Relaxed structures from a DFT study of Al on Si's site near the interface of SiO2 on Si3N4

They can include metastable forms and reference structures, such as a clean host or a free molecule. Learned potentials proposed many of the starting structures, and made any amorphous part.

A periodic cell (AlH11N81O75Si96, net moment 1 μB), relaxed in HSE06:
264
Lattice="11.3 0 0 0 11.3 0 0.0291 0.0511 25.4063" pbc="T T T"
O 6.284 10.155 0.142
O 9.036 5.895 0.347
N 1.731 6.486 0.327
Si 6.872 8.644 0.255
Si 3.225 9.75 0.309
O 10.516 10.61 0.331
N 10.703 7.9 0.426
Si 9.646 2.262 0.701
O 5.001 5.947 0.791
N 4.182 8.38 0.84
N 1.684 9.284 0.887
Si 1.151 2.018 1.045
O 11.089 2.966 0.967
Si 6.119 4.815 1.08
N 3.782 11.162 1.095
Si 3.493 3.833 1.225
N 8.312 3.106 1.288
Si 5.513 10.934 1.291
Si 10.011 6.641 1.393
N 6.274 1.059 1.621
O 2.552 2.562 1.631
N 5.09 3.538 1.735
N 9.27 0.882 1.844
N 6.635 7.989 1.843
Si 10.629 11.146 1.893
N 11.253 5.565 1.974
Si 1.579 6.18 2.004
Si 7.781 1.615 2.078
N 0.686 0.893 2.225
N 2.749 4.979 2.287
N 7.123 5.3 2.419
Si 5.043 8.443 2.39
Si 1.316 9.222 2.587
Si 5.524 2.187 2.719
Si 8.047 3.912 2.79
N 5.214 10.082 2.81
Si 7.403 6.933 2.949
N 9.164 7.11 2.887
H 10.281 9.064 2.946
N 10.991 9.783 2.857
Si 3.765 11.044 2.887
N 1.507 7.575 3.092
N 7.087 2.569 3.41
Si 11.014 4.619 3.423
H 3.662 6.885 3.481
N 2.395 10.206 3.515
N 4.314 1.286 3.627
N 0.913 3.436 3.712
N 9.518 3.867 3.71
N 4.42 7.51 3.702
Si 0.727 1.706 3.825
Si 2.426 4.245 3.802
H 9.733 1.842 4.069
N 10.487 1.303 4.46
Si 9.673 6.712 4.521
N 11.186 5.999 4.606
N 6.846 7.379 4.581
N 2.442 5.67 4.697
Si 1.368 6.921 4.726
N 1.972 1.153 4.908
N 3.455 3.532 4.972
Si 3.538 1.87 5.1
N 8.461 5.551 5.103
Si 1.907 10.729 5.105
H 7.435 2.472 5.19
Si 5.265 7.212 5.163
Si 9.062 4.017 5.438
N 0.341 10.414 5.673
Si 10.3 0.312 5.78
N 9.29 7.771 5.837
N 8.085 2.714 5.947
Si 3.323 4.99 5.939
Si 7.809 6.842 5.917
N 4.882 5.668 6.013
N 1.879 7.688 6.212
N 3.085 10.139 6.238
N 8.939 10.678 6.266
H 10.895 4.974 6.354
H 5.564 10.671 6.415
N 10.206 4.291 6.637
N 5.083 8.276 6.556
N 4.19 1.535 6.678
Si 3.374 8.521 6.798
Si 9.312 9.08 6.883
Si 4.293 11.132 6.965
N 10.744 0.846 7.321
N 2.297 5.162 7.353
Si 5.808 5.267 7.423
N 7.02 6.548 7.388
Si 0.366 10.634 7.38
Si 7.489 2.486 7.537
N 6.082 3.539 7.639
Si 1.853 6.784 7.739
N 7.713 9.155 7.726
Si 7.997 10.89 7.74
Si 6.347 8.129 7.846
N 6.814 0.866 7.907
N 10.773 9.277 7.944
N 1.646 0.202 8.137
Si 4.697 2.544 8.081
Si 10.276 3.788 8.232
N 0.609 3.151 8.264
N 3.188 7.683 8.323
Si 0.551 1.489 8.41
N 8.947 2.711 8.494
Si 1.98 4.06 8.619
N 4.229 10.841 8.691
N 4.924 5.536 8.842
N 3.288 3.086 8.876
N 0.604 6.945 8.932
Si 5.68 0.366 9.227
N 8.893 11.156 9.179
Si 0.255 8.597 9.294
Si 4.322 7.008 9.437
Si 2.607 10.964 9.427
N 5.641 8.138 9.458
Si 9.425 1.453 9.571
N 10.243 4.853 9.575
H 5.295 4.975 9.599
N 5.112 1.853 9.7
N 1.705 9.543 9.857
N 11.104 1.262 9.966
N 1.732 4.832 10.15
H 9.395 4.825 10.121
Si 0.267 5.735 10.193
N 6.484 10.642 10.286
Si 3.58 2.291 10.409
N 2.423 0.989 10.659
Si 8.069 11.174 10.669
Si 5.891 9.131 10.836
N 10.92 8.672 10.885
N 8.458 1.57 10.967
N 3.887 6.484 11.029
H 8.817 7.028 11.027
Si 2.946 5.015 11.342
Si 0.663 0.854 11.367
Si 1.188 9.205 11.456
N 3.678 3.467 11.707
N 11.187 6.245 11.829
Si 9.987 7.527 11.761
O 7.073 8.738 11.912
N 4.495 9.158 11.904
N 8.722 10.755 12.226
Si 3.783 7.628 12.312
N 0.963 10.67 12.264
N 2.056 8.009 12.388
Si 9.096 1.169 12.481
N 10.801 1.589 12.59
O 2.25 5.411 12.769
Si 1.171 6.611 12.924
O 5.6 4.723 12.961
Si 7.459 9.93 12.994
N 6.107 11.052 13.019
Si 4.521 3.518 13.262
N 9.61 8.145 13.314
Si 4.633 10.231 13.301
H 10.185 8.953 13.525
O 3.284 11.11 13.496
O 8.045 1.643 13.649
O 5.406 2.223 13.586
N 4.66 7.047 13.757
Si 1.724 10.742 13.783
Si 6.52 1.138 13.94
Si 6.002 5.948 13.938
O 7.453 6.731 13.913
Si 0.119 1.875 14.137
O 1.152 3.104 14.235
O 0.854 6.884 14.501
Si 8.413 7.927 14.521
O 0.963 0.576 14.604
O 3.585 3.705 14.617
N 7.579 9.432 14.643
O 1.528 9.427 14.667
N 4.862 9.542 14.885
O 10.239 2.101 15.194
Si 4.525 7.92 15.244
Si 2.232 3.292 15.443
O 6.169 5.156 15.355
Si 1.54 8.024 15.45
O 6.413 0.525 15.453
Si 6.294 10.189 15.62
O 3.057 7.637 15.832
O 9.119 7.757 15.961
O 2.391 1.88 16.277
O 5.636 7.404 16.335
O 1.553 4.389 16.48
Si 6.326 5.974 16.737
Si 10.23 1.979 16.797
O 10.51 5.796 16.832
O 0.82 8.243 16.869
O 8.726 1.599 17.169
Si 9.304 6.786 17.237
O 6.14 9.972 17.23
O 0.062 0.945 17.285
O 7.829 6.096 17.331
Si 1.669 0.891 17.4
Si 0.219 4.672 17.407
O 10.605 3.361 17.499
O 1.955 10.57 17.507
O 5.481 5.164 17.81
Si 1.203 9.24 18.102
O 4.652 2.805 18.373
Si 7.947 1.804 18.558
O 7.24 3.259 18.647
Si 5.819 10.775 18.608
O 6.822 0.702 18.692
O 9.659 7.499 18.662
O 11.076 9.685 18.731
O 4.37 0.176 18.768
O 2.244 1.562 18.76
Si 5.762 3.915 18.78
O 0.561 5.089 18.915
Si 3.812 1.653 19.146
O 2.061 8.366 19.195
Si 9.966 8.835 19.55
O 9.025 1.484 19.707
O 8.541 9.55 19.774
O 6.016 9.824 19.91
O 5.634 4.571 20.243
O 3.793 6.546 20.275
Si 0.705 4.944 20.517
Si 2.458 7.458 20.499
O 3.923 2.133 20.684
O 1.823 3.797 20.715
Si 7.342 9.812 20.845
O 1.274 6.419 20.954
O 10.596 8.754 21.057
Si 8.915 0.978 21.239
Si 4.771 5.584 21.158
O 10.629 4.49 21.296
Si 3.076 3.208 21.545
O 7.626 11.295 21.485
O 10.193 0.061 21.596
O 2.825 8.475 21.715
O 8.86 2.399 22.018
O 5.76 6.484 22.039
O 7.231 8.67 21.988
O 3.888 4.539 22.061
Si 10.816 9.977 22.131
O 1.091 10.296 22.37
Si 10 3.486 22.454
O 2.561 2.351 22.783
O 11.179 2.501 22.936
Si 6.797 7.379 22.891
Si 2.166 9.241 22.962
O 8.088 6.468 23.276
O 10.1 9.492 23.496
Si 1.287 2.81 23.652
O 9.316 4.289 23.692
O 1.264 4.433 23.756
O 1.231 8.199 23.791
O 3.648 6.73 24.033
O 3.199 9.854 24.067
Si 8.337 5.343 24.431
Al 2.553 5.409 24.353
N 6.139 7.796 24.416
H 9.562 1.811 24.744
O 1.4 1.765 24.898
O 6.927 4.77 25.028
O 3.453 4.148 25.087
Si 4.707 7.196 25.14
Si 9.946 9.312 25.084
Si 1.04 8.063 25.374
O 8.443 8.936 25.397

A periodic cell (AlH11N81O75Si96, charge +1), relaxed in HSE06:
264
Lattice="11.3 0 0 0 11.3 0 0.0291 0.0511 25.4063" pbc="T T T"
O 8.473 8.827 0.048
O 6.381 10.126 0.199
N 1.888 6.541 0.34
Si 6.928 8.596 0.293
Si 3.253 9.729 0.321
O 9.047 5.878 0.392
O 10.514 10.602 0.361
N 10.761 7.893 0.476
Si 9.691 2.22 0.712
O 5.01 5.953 0.809
N 4.269 8.395 0.847
N 1.706 9.307 0.896
O 11.1 2.957 1.022
Si 6.1 4.799 1.042
Si 1.164 2.012 1.097
N 3.818 11.14 1.121
N 8.31 3.025 1.219
Si 3.497 3.803 1.24
Si 5.538 10.877 1.309
Si 10.082 6.605 1.39
N 6.279 1.015 1.64
O 2.557 2.536 1.713
N 5.105 3.508 1.735
Si 1.639 6.169 1.914
N 6.715 7.96 1.922
Si 10.656 11.101 1.906
N 9.314 0.869 1.975
N 11.3 5.55 1.982
Si 7.786 1.563 2.054
N 0.644 0.922 2.332
N 2.776 4.952 2.302
N 7.137 5.247 2.374
Si 5.101 8.405 2.401
Si 1.358 9.2 2.577
Si 5.539 2.163 2.715
Si 8.049 3.869 2.684
H 10.326 9.028 2.91
N 11.02 9.766 2.899
N 5.242 10.045 2.851
Si 3.8 11.014 2.901
Si 7.459 6.829 2.965
N 9.211 6.989 2.986
N 1.561 7.561 3.076
N 7.131 2.546 3.386
Si 11.047 4.674 3.392
H 3.891 6.737 3.503
N 2.405 10.214 3.529
N 9.513 3.934 3.597
N 4.337 1.267 3.65
N 4.589 7.433 3.744
H 9.792 1.432 3.762
N 0.914 3.492 3.794
Si 2.466 4.269 3.813
Si 0.744 1.786 3.876
N 10.344 1.648 4.622
Si 9.789 6.716 4.596
N 2.543 5.694 4.698
N 11.279 5.99 4.666
Si 1.468 6.938 4.689
N 7.041 6.879 4.704
N 1.959 1.183 4.939
N 3.466 3.528 4.994
Si 3.553 1.87 5.099
Si 1.903 10.746 5.093
H 7.365 2.204 5.18
Si 9.295 3.269 5.171
Si 5.399 7.072 5.214
N 0.298 10.506 5.633
N 8.896 5.184 5.684
Si 10.23 0.34 5.793
N 8.042 2.414 5.923
N 9.32 7.678 5.944
Si 3.347 4.982 5.961
H 10.86 4.889 6.07
N 4.908 5.619 6.101
Si 7.976 6.57 6.127
N 1.923 7.726 6.173
N 3.079 10.149 6.241
N 8.902 10.659 6.25
N 9.973 4.441 6.393
N 5.179 8.24 6.519
H 5.545 10.64 6.465
N 4.188 1.529 6.676
Si 3.443 8.517 6.745
Si 9.306 9.075 6.899
Si 4.275 11.138 6.986
N 10.683 0.908 7.296
N 2.287 5.205 7.336
Si 0.345 10.705 7.359
Si 7.419 2.434 7.52
Si 5.801 5.223 7.515
N 7.05 6.478 7.521
N 6.053 3.503 7.635
Si 1.875 6.839 7.703
N 7.745 9.139 7.77
Si 7.972 10.882 7.762
N 6.77 0.844 7.932
Si 6.381 8.105 7.871
N 10.777 9.331 7.907
N 1.597 0.305 8.117
Si 4.623 2.544 8.075
N 0.463 3.286 8.055
Si 10.147 3.908 8.179
N 3.234 7.702 8.28
Si 0.488 1.599 8.357
N 8.89 2.783 8.432
Si 1.897 4.108 8.567
N 4.178 10.87 8.708
N 3.164 3.065 8.824
N 4.895 5.503 8.91
N 0.622 7.009 8.889
N 8.895 11.219 9.168
Si 5.625 0.388 9.251
Si 0.25 8.652 9.263
N 10.143 5.027 9.443
Si 4.313 7.018 9.442
Si 2.554 11.029 9.415
N 5.647 8.136 9.464
Si 9.391 1.533 9.555
N 5.036 1.887 9.69
H 5.261 4.981 9.699
N 1.673 9.598 9.821
N 11.085 1.429 9.929
H 9.281 5.064 9.969
N 1.632 4.826 10.113
Si 0.222 5.816 10.139
N 6.468 10.664 10.27
Si 3.505 2.33 10.399
N 2.364 1.032 10.655
Si 8.045 11.228 10.659
N 10.882 8.722 10.836
Si 5.879 9.151 10.841
N 8.421 1.636 10.938
N 3.802 6.515 11.008
H 8.763 7.101 10.979
Si 2.863 5.045 11.316
Si 0.614 0.926 11.353
Si 1.145 9.257 11.428
N 3.611 3.511 11.677
Si 9.933 7.591 11.722
N 11.129 6.299 11.769
O 7.071 8.782 11.904
N 4.475 9.174 11.884
N 0.903 10.723 12.225
N 8.691 10.825 12.213
Si 3.734 7.658 12.3
N 2.003 8.054 12.354
Si 9.049 1.241 12.471
N 10.759 1.656 12.567
O 2.16 5.443 12.731
O 5.545 4.756 12.931
Si 1.104 6.66 12.895
Si 7.441 9.977 12.993
N 6.076 11.084 12.996
Si 4.465 3.556 13.246
N 9.569 8.191 13.279
Si 4.61 10.248 13.291
O 5.336 2.246 13.546
H 10.178 8.963 13.528
O 3.244 11.104 13.453
O 7.978 1.714 13.614
N 4.612 7.073 13.733
Si 1.679 10.772 13.749
Si 6.464 1.178 13.921
Si 5.964 5.979 13.915
O 7.407 6.777 13.875
Si 0.075 1.916 14.13
O 1.079 3.162 14.261
O 0.79 6.931 14.468
Si 8.38 7.955 14.502
O 0.954 0.63 14.555
O 3.524 3.743 14.588
O 1.443 9.462 14.631
N 7.561 9.472 14.635
N 4.845 9.566 14.871
O 10.176 2.058 15.175
Si 4.486 7.945 15.229
O 6.149 5.183 15.321
O 6.372 0.559 15.429
Si 1.482 8.065 15.431
Si 2.189 3.323 15.453
Si 6.271 10.223 15.621
O 3.005 7.68 15.782
O 9.11 7.76 15.923
O 2.37 1.902 16.261
O 5.586 7.411 16.317
O 1.535 4.417 16.499
Si 6.298 5.986 16.718
Si 10.205 1.965 16.786
O 10.496 5.822 16.853
O 0.792 8.274 16.862
O 8.72 1.555 17.191
Si 9.283 6.815 17.229
O 6.133 9.998 17.225
O 0.062 0.957 17.267
O 7.799 6.136 17.307
Si 1.668 0.903 17.396
O 10.563 3.372 17.441
Si 0.188 4.678 17.42
O 1.953 10.58 17.496
O 5.465 5.145 17.772
Si 1.209 9.25 18.109
O 4.656 2.797 18.384
Si 7.945 1.801 18.577
O 7.245 3.261 18.619
O 9.636 7.54 18.645
Si 5.817 10.775 18.627
O 6.814 0.705 18.724
O 4.363 0.166 18.777
O 2.248 1.572 18.75
Si 5.766 3.916 18.766
O 11.093 9.699 18.755
O 0.52 5.038 18.942
Si 3.813 1.647 19.157
O 2.076 8.358 19.181
Si 9.97 8.853 19.561
O 9.016 1.505 19.738
O 8.552 9.577 19.793
O 6.026 9.816 19.921
O 5.665 4.595 20.216
O 3.818 6.556 20.3
Si 0.718 4.93 20.542
Si 2.473 7.457 20.5
O 3.921 2.109 20.697
O 1.842 3.791 20.745
O 1.285 6.415 20.937
Si 7.349 9.819 20.865
O 10.599 8.753 21.07
Si 4.808 5.584 21.164
Si 8.92 0.979 21.265
O 10.654 4.478 21.348
O 7.624 11.302 21.51
O 10.195 0.054 21.617
Si 3.103 3.2 21.567
O 2.817 8.485 21.712
O 3.948 4.513 22.049
O 5.833 6.468 22.027
O 7.257 8.676 22.012
O 8.893 2.387 22.068
Si 10.827 9.972 22.148
O 1.098 10.3 22.397
Si 10.038 3.47 22.5
O 2.596 2.35 22.82
Si 6.84 7.368 22.902
O 11.213 2.494 23.009
Si 2.171 9.233 22.977
O 8.142 6.464 23.297
O 10.115 9.485 23.522
Si 1.335 2.829 23.694
O 9.35 4.26 23.754
O 1.31 4.443 23.789
O 1.233 8.202 23.808
O 3.771 6.672 23.943
O 3.225 9.829 24.082
Si 8.367 5.336 24.446
Al 2.575 5.465 24.417
N 6.198 7.765 24.45
H 9.658 1.662 24.799
O 1.432 1.772 24.958
O 6.944 4.758 25.024
O 3.454 4.129 25.113
Si 4.721 7.183 25.114
Si 9.994 9.27 25.103
Si 1.125 7.997 25.399
